Calculations on a Zn atom (neighbours O at 1.91 and 1.96 Å; H at 1.55 Å; nearest metal Zn at 3.03 Å; 1.55 Å from the defect) at interstitial H (charge -1; as H on metal; nearest metals Zn at 1.6 Å, Ga at 2.4 Å, Ga at 2.6 Å, Zn at 3.3 Å and Zn at 3.4 Å) in InGaZnO4 quenched into the amorphous state at 270 K ps⁻¹ with DFT-r2SCAN (remark: such values missed their lab check; a learned potential made the glass; usually not the lowest form at this charge; includes a lasting rearrangement of the glass) yield a ⁶⁷Zn quadrupole coupling C_Q (eQV_zz/h) of 48.6 MHz and a η_Q of 0.67.